Computed values

r2SCAN predicts that tetragonal Ti2NbAu (space group No. 123) has a field gradient Vzz (Au) of 24.2 ×10²¹ V/m², a field gradient's asymmetry (Au) of 0.00, a quadrupole coupling size (Au) of 320 MHz and a highest NQR line (Au) of 160 MHz. r2SCAN predicts that Sr2Au4Zn2Ga (space group I4/mmm) has a field gradient Vzz (Au) of -27.1 ×10²¹ V/m² and a field gradient's asymmetry (Au) of 0.12. r2SCAN+U predicts that trigonal LaCrIrO6 (space group No. 163) has a field gradient Vzz (Ir) of 8.99 ×10²¹ V/m², a field gradient's asymmetry (Ir) of 0.00, a quadrupole coupling size (Ir) of 177 MHz and a highest NQR line (Ir) of 88.6 MHz. r2SCAN gives Zr4PtCu (space group Cmmm) a field gradient Vzz (Pt) of -9.25 ×10²¹ V/m² and a field gradient's asymmetry (Pt) of 0.32. r2SCAN gives orthorhombic Th2Hg3Sn3 (space group No. 47) a field gradient Vzz (Th) of 2.03 ×10²¹ V/m², a field gradient's asymmetry (Th) of 0.03, a quadrupole coupling size (Th) of 153 MHz and a highest NQR line (Th) of 45.8 MHz. r2SCAN gives Rh2Pt2Cu (space group C2/m) a field gradient Vzz (Pt) of 1.26 ×10²¹ V/m² and a field gradient's asymmetry (Pt) of 0.43. r2SCAN predicts that orthorhombic TaMnIrPt (space group No. 47) has a field gradient Vzz (Pt) of 4.88 ×10²¹ V/m² and a field gradient's asymmetry (Pt) of 0.90. r2SCAN predicts that rhombohedral Zr2Pt3Au3 (space group No. 155) has a field gradient Vzz (Pt) of -23.3 ×10²¹ V/m² and a field gradient's asymmetry (Pt) of 0.37. r2SCAN+rVV10 predicts that orthorhombic Ba3SrPd (space group No. 31) has a field gradient Vzz (Sr) of -4.31 ×10²¹ V/m², a field gradient's asymmetry (Sr) of 0.02, a quadrupole coupling size (Sr) of 31.8 MHz, a highest NQR line (Sr) of 5.29 MHz, a field gradient Vzz (Pd) of 1.15 ×10²¹ V/m² and a field gradient's asymmetry (Pd) of 0.35. r2SCAN gives Sc6PtZn3 (space group P21/m) a field gradient Vzz (Pt) of 9.19 ×10²¹ V/m² and a field gradient's asymmetry (Pt) of 0.07. r2SCAN gives TiCoIr6 (space group P4/mmm) a field gradient Vzz (Co) of -0.15 ×10²¹ V/m² and a field gradient's asymmetry (Co) of 0.00. r2SCAN predicts that orthorhombic Cs3AuGe4 (space group No. 59) has a field gradient Vzz (Au) of -46.4 ×10²¹ V/m², a field gradient's asymmetry (Au) of 0.09, a quadrupole coupling size (Au) of 614 MHz and a highest NQR line (Au) of 307 MHz. r2SCAN predicts that SrPt6B2 (space group P6/mmm) has a field gradient Vzz (B) of -0.16 ×10²¹ V/m², a quadrupole coupling size (B) of 0.157 MHz and a highest NQR line (B) of 0.078 MHz. r2SCAN+rVV10 predicts that orthorhombic SrPtSb2 (space group No. 63) has a field gradient Vzz (Pt) of 6.37 ×10²¹ V/m² and a field gradient's asymmetry (Pt) of 0.02. r2SCAN+rVV10 gives tetragonal BaAu4SnSb2 (space group No. 123) a field gradient Vzz (Au) of 12.8 ×10²¹ V/m² and a field gradient's asymmetry (Au) of 0.90. r2SCAN gives tetragonal MoMnIr2 (space group No. 123) a field gradient Vzz (Ir) of 7.35 ×10²¹ V/m², a field gradient's asymmetry (Ir) of 0.84, a quadrupole coupling size (Ir) of 145 MHz and a highest NQR line (Ir) of 80.6 MHz. r2SCAN predicts that tetragonal Fe4CoPtSi2 (space group No. 115) has a field gradient Vzz (Pt) of 3.86 ×10²¹ V/m² and a field gradient's asymmetry (Pt) of 0.00. r2SCAN+rVV10 gives RbTlAu2Se2 (space group Amm2) a field gradient Vzz (Au) of -47.3 ×10²¹ V/m², a field gradient's asymmetry (Au) of 0.13, a quadrupole coupling size (Au) of 626 MHz and a highest NQR line (Au) of 314 MHz. r2SCAN predicts that monoclinic Ca8GaGe2 (space group No. 12) has a field gradient Vzz (Ga) of 5.08 ×10²¹ V/m², a field gradient's asymmetry (Ga) of 0.74, a quadrupole coupling size (Ga) of 21.0 MHz, a highest NQR line (Ga) of 11.4 MHz, a field gradient Vzz (Ge) of 1.72 ×10²¹ V/m² and a field gradient's asymmetry (Ge) of 0.88. r2SCAN predicts that rhombohedral AcPtH2 (space group No. 166) has a field gradient Vzz (Pt) of -63.8 ×10²¹ V/m² and a field gradient's asymmetry (Pt) of 0.00. r2SCAN predicts that orthorhombic HfNiIrPt (space group No. 47) has a field gradient Vzz (Ir) of 11.5 ×10²¹ V/m², a field gradient's asymmetry (Ir) of 0.91, a quadrupole coupling size (Ir) of 228 MHz and a highest NQR line (Ir) of 128 MHz. r2SCAN predicts that orthorhombic Ca3Mg2Cu (space group No. 63) has a field gradient Vzz (Mg) of -0.78 ×10²¹ V/m², a field gradient's asymmetry (Mg) of 0.57, a quadrupole coupling size (Mg) of 3.76 MHz, a highest NQR line (Mg) of 1.07 MHz, a field gradient Vzz (Cu) of -2.73 ×10²¹ V/m² and a field gradient's asymmetry (Cu) of 0.11. r2SCAN gives orthorhombic NbIrZn2 (space group No. 59) a field gradient Vzz (Ir) of -18.4 ×10²¹ V/m² and a field gradient's asymmetry (Ir) of 0.33. r2SCAN+rVV10 gives orthorhombic BaHgGeS4 (space group No. 40) a field gradient Vzz (Hg) of -28.9 ×10²¹ V/m² and a field gradient's asymmetry (Hg) of 0.49. r2SCAN gives orthorhombic IrPdSi (space group No. 62) a field gradient Vzz (Ir) of 2.71 ×10²¹ V/m², a field gradient's asymmetry (Ir) of 0.30, a quadrupole coupling size (Ir) of 53.4 MHz and a highest NQR line (Ir) of 27.1 MHz. r2SCAN predicts that monoclinic Ca4PdPt (space group No. 15) has a field gradient Vzz (Pt) of 9.77 ×10²¹ V/m² and a field gradient's asymmetry (Pt) of 0.62. r2SCAN+rVV10 predicts that BaAu2SiS4 (space group I222) has a field gradient Vzz (Au) of -44.3 ×10²¹ V/m² and a field gradient's asymmetry (Au) of 0.01. r2SCAN+rVV10 gives monoclinic KPuCl6 (space group No. 12) a field gradient Vzz (K) of -0.74 ×10²¹ V/m², a field gradient's asymmetry (K) of 0.30, a quadrupole coupling size (K) of 1.09 MHz and a highest NQR line (K) of 0.551 MHz. r2SCAN gives monoclinic Ca8Pt2Ge (space group No. 8) a field gradient Vzz (Pt) of -13.1 ×10²¹ V/m² and a field gradient's asymmetry (Pt) of 0.41. r2SCAN predicts that tetragonal HfRh2Ir (space group No. 123) has a field gradient Vzz (Ir) of -7.70 ×10²¹ V/m², a field gradient's asymmetry (Ir) of 0.00, a quadrupole coupling size (Ir) of 152 MHz and a highest NQR line (Ir) of 75.9 MHz. r2SCAN predicts that tetragonal BaPd2AuP (space group No. 129) has a field gradient Vzz (Au) of -29.4 ×10²¹ V/m² and a field gradient's asymmetry (Au) of 0.00. r2SCAN gives orthorhombic Mg6IrPd5 (space group No. 65) a field gradient Vzz (Ir) of -1.85 ×10²¹ V/m², a field gradient's asymmetry (Ir) of 0.33, a quadrupole coupling size (Ir) of 36.5 MHz and a highest NQR line (Ir) of 18.6 MHz.